Calculated properties

* Fe2PtNiN (P4/mmm), Ru substituting for Fe, 1 in 12: PBEsol substitution energy 1.18 eV
* orthorhombic antiperovskite Sr₃SiO(001) slab, 7.0 Å thick film: r2SCAN+D4 surface energy 0.65 J/m2
* FeMoO4Cl (P4/nmm), sheet, 1 layer: optB88-vdW (remark: not the ground state) net magnetic moment 0.71 μB/atom
* Sn3InGe11C3 (P1), far pair: OFR2 density of states within about 0.4 eV of the Fermi level 0.141 states/eV per atom
* Nb₄IrPd₃Si₄ (Pm, monoclinic), neutral Pd-on-Nb antisite (site 2 of 4), 24-atom simulation cell: PBEsol density of states within about 0.4 eV of the Fermi level 0.527 states/eV per atom
* CaCuO₂ (Cmcm, orthorhombic), neutral vacancy on the Ca sublattice, 32-atom simulation cell: N12 density of states within about 0.4 eV of the Fermi level 0.202 states/eV per atom
* La₂Pt₄Al₃Sn (P-4m2, tetragonal), neutral La-on-Al antisite (4-fold site), 30-atom simulation cell: HSE06 density of states within about 0.4 eV of the Fermi level 0.443 states/eV per atom
* Pb₆SSe₃Te₂ (P4mm, tetragonal), neutral Se-on-Te antisite (site 1 of 2), 24-atom simulation cell: HSE06 calculated widest gap near the Fermi level 0.800 eV, calculated gap between filled and empty levels 0.800 eV